Within PBEsol ΔSCF on r2SCAN+rVV10 geometries, a surface Ti atom (bonded to 6 O; 1.5 Å below the adsorbate-free surface's top heavy atom) beside intact adsorbed Hf(NMe2)4 on hydroxylated anatase TiO2(001), with 4.7 terminal OH per nm² (coverage 0.78 per nm²) (remark: its lab check passed, but had no case like this; the real surface's full reconstruction is left out; its calibration, in a metal, may not carry over; at best metastable, as a reacted form is lower; less sure, as electrons probably drifted into a level that the hole pulls down; less sure for a transition metal in a compound) is found to have a binding energy Eb of the titanium 2p3/2 level with respect to the vacuum level of the surface without adsorbates (calibrated to one measured line) of 462.97 eV.
A surface Ti atom (bonded to H and 8 Si, and to Si of the adsorbate; level with the adsorbate-free surface's top heavy atom; one of 2 alike) beside intact adsorbed SiH3 on pristine C54 TiSi₂(001) (areal coverage of 0.64 per square nanometer) was studied in PBEsol ΔSCF on r2SCAN+rVV10 geometries (remark: its lab check passed, but had no case like this; the thin slab distorts; the surface is metastable, as it has a lower form; its calibration, in a metal, may not carry over), where its Ti 2p3/2 binding energy (referenced to the Fermi level, calibrated to one measured line) equals 453.86 eV.
Within PBEsol ΔSCF on r2SCAN+rVV10 geometries, a surface Ti atom (bonded to 10 Ti, and to 2 C, 2 O and Mo of the adsorbate; 0.1 Å below the adsorbate-free surface's top heavy atom) beside reacted Mo(CO)6 (split into C4MoO4 (on Ti), C (on Ti), O (on Ti) and CO (on Ti)) on bare Ti(0001) (coverage 0.84 per nm²) (remark: its lab check passed, but had no case like this; other products may be lower) is found to have a Ti 2p3/2 binding energy (referenced to the Fermi level, calibrated to one measured line) of 453.84 eV and a Ti 2p3/2 binding energy shift relative to the substrate peak of 0.10 eV.
Within PBEsol ΔSCF on r2SCAN+rVV10 geometries, a surface Ti atom (bonded to 5 N, and to N of the adsorbate; 0.3 Å above the adsorbate-free surface's top heavy atom) beside the adsorbed product of the step SiH3* → SiH2* + H* (earlier: SiH3(NiPr2) dissociates at its bond to NiPr2) on TiN(100) (clean surface) (areal coverage of 0.86 per square nanometer) (remark: its lab check passed, but had no case like this; its calibration, in a metal, may not carry over; the product may have lower forms) is found to have a Ti 2p3/2 binding energy (referenced to the Fermi level, calibrated to one measured line) of 455.21 eV.
A Ti atom (bonded to 4 O, and to Cu of the surface) of intact adsorbed Ti(OMe)4 on bare Cu(111) (coverage 1.14 per nm²) was studied in RPBE ΔSCF on r2SCAN+rVV10 geometries (remark: its lab check passed, but had no case like this; its calibration, in a metal, may not carry over; less sure for a transition metal in a compound), where its Ti 2p3/2 binding energy (referenced to the Fermi level, calibrated to one measured line) equals 456.10 eV.
A Ti atom (bonded to 1 O at 2.01 Å and 5 N at 2.05 to 2.14 Å; bonded to the added O; in the electrode's outer plane) at interstitial O (1.9 Å into the amorphous HfO2 from the electrode's outer plane) in a stack of amorphous HfO₂ layer between (001)-oriented TiN electrodes was studied in r2SCAN ΔSCF (remark: atoms' shifts narrowly missed their lab check; one small model of the interface; the stack has a lower, rebuilt form; includes a wider rearrangement of the stack; atoms move off their sites), where its Ti 2p3/2 BE (vs. EF, calibrated to one measured line) equals 455.19 eV and its Ti 2p binding energy shift with respect to the average peak position within the electrode without the defect equals 0.01 eV.
Within LAK ΔSCF on r2SCAN geometries, a Ti atom (bonded to 2 N at 2.07 Å, 3 O at 2.07 to 2.29 Å and 1 F at 2.22 Å; bonded to the added F; in the electrode's outer plane that the polarization points towards) at F on N's site (1.0 Å into the electrode from the electrode's outer plane that the polarization points towards) in a stack of orthorhombic Hf0.5Zr0.5O2 between TiN(111) electrodes with 5.6 more O per nm² (remark: atoms' shifts narrowly missed their lab check; one small model of the interface; the oxide has a head-to-head domain wall) is found to have a Ti 2p3/2 BE (vs. EF, calibrated to one measured line) of 454.44 eV and a Ti 2p binding energy shift with respect to the average peak position within the electrode without the defect of -0.58 eV.
Within r2SCAN ΔSCF on r2SCAN+rVV10 geometries, a Ti atom (in C9H21O3Ti; bonded to 3 O, and to 3 O of the surface) of the adsorbed product of the step O-H* + Ti(OiPr)4 → O-Ti(OiPr)3* + iPrOH on monoclinic HfO₂(001) hydroxylated to 7.6 bridged OH groups/nm² (areal coverage of 0.95 per square nanometer) (remark: its lab check passed, but had no case like this; its calibration, in a metal, may not carry over; the product may have lower forms; less sure for a transition metal in a compound) is found to have a binding energy Eb of the titanium 2p3/2 level with respect to the vacuum level of the surface without adsorbates (calibrated to one measured line) of 462.60 eV.
A Ti atom (bonded to 5 N at 2.04 to 2.33 Å, 1 O at 2.12 Å and 1 Cl at 2.48 Å; bonded to the added Cl; in the electrode's outer plane) at interstitial Cl (2.3 Å into the monoclinic ZrO2(010) from the electrode's outer plane) in a stack of MIM structure with a monoclinic ZrO₂(010) dielectric, TiN(001) electrodes and 5.5 × 10¹⁴ cm⁻² of excess O was studied in LAK ΔSCF on r2SCAN geometries (remark: atoms' shifts narrowly missed their lab check; one small model of the interface), where its Ti 2p3/2 BE (vs. EF, calibrated to one measured line) equals 455.89 eV and its Ti 2p binding energy shift with respect to the average peak position within the electrode without the defect equals 0.98 eV.
A Ti atom (bonded to 1 O at 1.80 Å and 4 N at 1.98 to 2.28 Å; 2.3 Å from the defect's centre; in the electrode's outer plane) at an N vacancy (in the electrode's outer plane) in a stack of TiN(001)–amorphous Ta₂O₅–TiN(001) junction with O added at an areal density of 5.2 nm⁻² was studied in r2SCAN ΔSCF (remark: atoms' shifts narrowly missed their lab check; one small model of the interface), where its Ti 2p3/2 BE (vs. EF, calibrated to one measured line) equals 455.82 eV and its Ti 2p binding energy shift with respect to the average peak position within the electrode without the defect equals 0.77 eV.
Within r2SCAN ΔSCF on r2SCAN+rVV10 geometries, a Ti atom (in Cl3Ti; bonded to 3 Cl, and to S of the surface) of the adsorbed product of the step S-H* + TiCl4 → S-TiCl3* + HCl on zinc-blende ZnS(110) with 1 H₂S per top Zn (⅓ dissociated into SH and H) (areal coverage of 0.82 per square nanometer) (remark: its lab check passed, but had no case like this; the surface is metastable, as it has a lower form; its calibration, in a metal, may not carry over; the product may have lower forms; less sure, as electrons probably drifted into a level that the hole pulls down; less sure for a transition metal in a compound) is found to have a binding energy Eb of the titanium 2p3/2 level with respect to the vacuum level of the surface without adsorbates (calibrated to one measured line) of 461.75 eV.